1. α-cristobalite SiO2(101) with 4.9 single silanols per nm², band of the Si-O stretch of OH bonded to Si (mixed with the motion of the slab's own bonds; the higher in wavenumber of 2 such; 2 modes per cell) at the reacting site after the step O-Ru(C5H5)* + HCOOH → O-Ru(O2CH)* + CpH (earlier: RuCp2 binds at O-H and loses Cp as CpH), 1.6 nm² cell: GGA-PBEsol (remark: such values missed their lab check in r2SCAN+rVV10; the product may have lower forms) harmonic band position averaged over modes with intensities as weights 962 cm^-1